First-principles data

| Compound | Symmetry | Theory | Remark | top zone-centre optical mode [cm⁻¹] |
|---|---|---|---|---|
| As1 Au1 Sr2 | Fm-3m | DFT (PBEsol) | without LO-TO splitting | 128 |